Computed values

ScZrGe4 (space group Amm2), (010) surface, 5.7 Å film / DFT-r2SCAN / mean nearest-neighbour distance 2.644 Å / extent of the slab's atomic coordinates along the surface normal 3.948 Å / min. internuclear distance 2.435 Å
Ni8Sb (space group I4/mmm), (001) surface, 3.6 Å film / DFT-r2SCAN / mean nearest-neighbour distance 2.391 Å / extent of the slab's atomic coordinates along the surface normal 2.659 Å / min. internuclear distance 2.352 Å
rhombohedral Ag1 Co2 Ir1 (space group R-3m, No. 166), (11-20) face, t_film = 5.3 Å / DFT-PBEsol / mean nearest-neighbour distance 2.418 Å / extent of the slab's atomic coordinates along the surface normal 4.410 Å / min. internuclear distance 2.283 Å
CoNi2, (001) film, about 12 Å thick ({111} on the underlying cubic axes), with Fe for the outermost Ni / DFT-PBEsol / mean nearest-neighbour distance 2.426 Å / geometric thickness (center to center of the outermost atoms) 10.06 Å / d_NN between a substituted site and the rest of the film 2.443 Å
monoclinic ordered Ta0.5Nb1.5TiC3 (space group C2/m, No. 12), (1 1 0) face, t_film = 8.9 Å / DFT-r2SCAN / mean nearest-neighbour distance 2.079 Å / extent of the slab's atomic coordinates along the surface normal 7.864 Å / min. internuclear distance 1.973 Å
tetragonal Ba4 Br1 Sb1 Te2 (space group I4/mmm, No. 139), (1 0 0) face, t_film = 3.4 Å / DFT-HSE06 / mean nearest-neighbour distance 3.358 Å / extent of the slab's atomic coordinates along the surface normal 0.000 Å / min. internuclear distance 3.267 Å
Ge3 Rh5, thin (100)-oriented layer, ~14 Å thick, outermost Rh replaced by Pd / DFT-PBEsol / mean nearest-neighbour distance 2.447 Å / geometric thickness (center to center of the outermost atoms) 12.36 Å / d_NN between a substituted site and the rest of the film 2.448 Å
CaCoSb2, (101) film, about 8 Å thick (on the ordered crystal's own axes), with Sn for the outermost Sb / DFT-PBEsol / mean nearest-neighbour distance 2.708 Å / geometric thickness (center to center of the outermost atoms) 6.395 Å / d_NN between a substituted site and the rest of the film 2.451 Å